crystal & case & theory & remark & polarisation-induced change in mean electron barrier Δφn (both interfaces, up state minus down state) [eV] & energy of the up-polarized state relative to the down-polarized state [J m-2] \\
\hline
Mo(110)/wz-Al0.67Sc0.33N(0001)/Mo(110) heterostructure under short-circuit conditions & 8 cation planes thick, ordered alloy with zigzag chains of the rarer cation, bcc Mo strained to fit the film, abrupt single-domain model, with W in place of the metal of the electrode's first plane at its top interface & LDA on r2SCAN+rVV10 geometries & not checked against measurements & 0.07 & -0.22 \\